At the r²SCAN on HSE06 geometries level, a C atom occupying an Al lattice site paired with an Y atom occupying an Al lattice site in sapphire (aluminium oxide) (charge 0, spin 1/2, about C1 symmetry, nucleus: O with 1 C at 1.38 Å and 3 Al at 1.95 to 2.18 Å, 1.38 Å from the atom with the most spin) shows a ¹⁷O NQCC of -8.87 MHz and a net unpaired spin inside the atomic Voronoi polyhedron of 0.062 electrons.

According to r²SCAN on HSE06 geometries, a Co atom occupying a Zr lattice site in monoclinic zirconium oxide (charge 0, spin 5/2, about C1 symmetry, nucleus: O with 3 Zr at 2.13 to 2.30 Å and 1 Co at 2.15 Å, 2.15 Å from the atom with the most spin) has a ¹⁷O NQCC of -1.48 MHz and a net unpaired spin inside the atomic Voronoi polyhedron of 0.091 electrons.

According to PBEsol on HSE06 geometries, a S atom occupying an O lattice site paired with a Ti atom occupying a Hf lattice site in baddeleyite-type hafnium dioxide (charge -2, spin 1, on the O site with 3 Hf at a mean 2.08 Å, about C1 symmetry, nucleus: O with 3 Hf at 2.10 to 2.19 Å and 1 Ti at 2.28 Å, 2.28 Å from the atom with the most spin) (remark: the sign means little, as η is near 1) has a ¹⁷O NQCC of -0.86 MHz.